The neutral hydrogen interstitial in orthorhombic Ti₃CrN₄ (Pmmm, No. 47) (32-atom cell) was studied in DFT-r2SCAN (remark: doubtful), where its total magnetization of the cell equals 9.478 μB.
A substitutional zirconium impurity at the tantalum site in tetragonal AgTaF₆ (P4₂/mcm, No. 132) (1 in 4) was studied in DFT-PBEsol (remark: doubtful), where its total magnetization of the cell equals 0.116 μB and its largest single-site spin moment (m_max) equals 0.193 μB.
Within optPBE-vdW, C substituting for Si in Ni2SiO4 (Fd-3m) (1 in 4) is found to have a total magnetization of the cell of 16 μB and a largest single-site spin moment (m_max) of 1.558 μB.
Within DFT-PBEsol, Rh substituting for Nb in ilmenite-type LiNbO3 (R-3) (1 in 8) is found to have a total magnetization of the cell of 1.999 μB and a largest single-site spin moment (m_max) of 0.990 μB.